## magnesium rhodium antimonide (Mg$_{6}$RhSb$_{2}$) [P-62m, no. 189]
r2SCAN results
ε$_{2}$^inter(0.5 eV): 51
ε$_{2}$^inter(0.75 eV): 31
ε$_{2}$^inter(1 eV): 15
ε$_{2}$^inter(1.25 eV): 12
ε$_{2}$^inter(1.5 eV): 14
ε$_{2}$^inter(2 eV): 14

## Hf$_{2}$ZrNi intermetallic [P4/mmm, no. 123]
r2SCAN results
ε$_{2}$^inter(3 eV): 13
ε$_{2}$^inter(5 eV): 9.1

## Ba$_{2}$Mg$_{2}$Al$_{15}$ intermetallic [R-3m, no. 166]
r2SCAN results
ε$_{2}$^inter(3 eV): 13
ε$_{2}$^inter(5 eV): 3.0

## YRhH3 [Cmcm]
r2SCAN results
ε$_{2}$^inter(3 eV): 8.5
ε$_{2}$^inter(5 eV): 5.1

## Fe3Al [R-3m]
r2SCAN results
ε$_{2}$^inter(3 eV): 12
ε$_{2}$^inter(5 eV): 6.7

## Hf$_{3}$NiRhAuAl$_{3}$ [P-6, no. 174]
r2SCAN results
ε$_{2}$^inter(0.5 eV): 11
ε$_{2}$^inter(0.75 eV): 21
ε$_{2}$^inter(1 eV): 36
ε$_{2}$^inter(1.25 eV): 39
ε$_{2}$^inter(1.5 eV): 29
ε$_{2}$^inter(2 eV): 24

## Fe$_{4}$Pt intermetallic [I4/m, no. 87]
r2SCAN results
ε$_{2}$^inter(0.5 eV): 83
ε$_{2}$^inter(0.75 eV): 50
ε$_{2}$^inter(1 eV): 32
ε$_{2}$^inter(1.25 eV): 30
ε$_{2}$^inter(1.5 eV): 24
ε$_{2}$^inter(2 eV): 19

## scandium nickel germanide (ScNi$_{2}$Ge) [P6$_{3}$/mmc, no. 194]
r2SCAN results
ε$_{2}$^inter(3 eV): 11
ε$_{2}$^inter(5 eV): 9.5

## BaPdPtAl$_{5}$ intermetallic [Imm2, no. 44]
r2SCAN results
ε$_{2}$^inter(3 eV): 12
ε$_{2}$^inter(5 eV): 6.3

## Mn2FeSnN [P4/mmm]
r2SCAN results
ε$_{2}$^inter(0.5 eV): 38
ε$_{2}$^inter(0.75 eV): 31
ε$_{2}$^inter(1 eV): 31
ε$_{2}$^inter(1.25 eV): 29
ε$_{2}$^inter(1.5 eV): 25
ε$_{2}$^inter(2 eV): 18

## calcium yttrium platinum germanide (Ca$_{2}$YPt$_{4}$Ge$_{3}$) [P-4m2, no. 115]
r2SCAN results
ε$_{2}$^inter(0.5 eV): 75
ε$_{2}$^inter(0.75 eV): 45
ε$_{2}$^inter(1 eV): 32
ε$_{2}$^inter(1.25 eV): 21
ε$_{2}$^inter(1.5 eV): 19
ε$_{2}$^inter(2 eV): 9.4

## rhombohedral Ba2Au6AlBi [#166]
r2SCAN results
ε$_{2}$^inter(3 eV): 8.9
ε$_{2}$^inter(5 eV): 4.9